Simulation summary

formula; space group; system; theory; emission width at 300 K (electron capture at charge +2) [eV]
rhombohedral LaAlO3; R-3c; Re on Al's site; DD-RSH-CAM; 0.77